Simulation summary

zinc blende BeS by PET-MAD-S 1.6 (machine-learned potential) => bulk modulus 95 GPa; vs observed: bulk modulus 105 GPa
monoclinic PtSBr2 [P2_1/m] by rVV10 => bulk modulus 25 GPa
trigonal Ga2AlP2As [P-3m1] by PET-OMAD-S (machine-learned potential) => bulk modulus 89 GPa
tetragonal Ta2Pb [I4/mmm] by HSEsol => bulk modulus 176 GPa
monoclinic Ti2TaVC2 [Cm] by GGA-PBEsol => bulk modulus 188 GPa
HgBe4S5 [I-4m2] by GGA-PBEsol => bulk modulus 89 GPa
orthorhombic Hf3AgAu2Zn6 [Immm] by r²SCAN => bulk modulus 129 GPa
tetragonal CuInSiTe4 [I-4] by SevenNet-0 (machine-learned potential) => bulk modulus 25 GPa
Ta2MoAsP2 [Amm2] by GGA-PBEsol => bulk modulus 210 GPa
trigonal Ga4P2AsSb [P3m1] by GGA-PBEsol => bulk modulus 68 GPa
tetragonal Hg5S3Te2 [I-4m2] by Stillinger-Weber (force field) => bulk modulus 54 GPa
tetragonal ScIn2AlN4 [I-4] by GGA-PBEsol => bulk modulus 153 GPa
Sr2PtZnN [P4/mmm] by GGA-PBEsol => bulk modulus 66 GPa
tetragonal Zr2AgGa [P4/mmm] by GGA-PBEsol => bulk modulus 119 GPa
cubic RuRhInSn [F-43m] by PET-OMat-S (machine-learned potential) => bulk modulus 154 GPa
BaHfBi2 [R-3m] by PET-OMat-S (machine-learned potential) => bulk modulus 44 GPa